DFT results

1. monoclinic bismuth pyrotitanate (Bi₂Ti₂O₇) (space group P2₁): r2SCANh magnetic moment per atom 0.0 Bohr magnetons per atom
2. Al3Si2 (space group Pmma): DFT (PBEsol) magnetic moment per atom 0.0 Bohr magnetons per atom
3. rhombohedral Cu₃Ir₂ (space group R3̄m): DFT (PBEsol) magnetic moment per atom 0.0 Bohr magnetons per atom
4. HgZn2S3 (space group Imm2): hybrid DFT (HSE06) magnetic moment per atom 0.0 Bohr magnetons per atom